1. trigonal S7 Se1 Sn1 W3 (No. 156): HSE06+D3(BJ) (remark: doubtful: it includes the strain energy of another functional's geometry) heat of formation -0.67 eV atom⁻¹
2. Ag2ZnSiSTe3 (Cm): B3LYP volume 29.3 Å³ per atom